{"formula": "SrZnGa", "sg": "Imm2", "xc": "DFT-r2SCAN", "density of states at the Fermi energy [per eV per atom]": 0.40}
{"formula": "Sb2TeS2", "sg": "R-3m", "xc": "r2SCAN+rVV10", "incompressibility [GPa]": 35}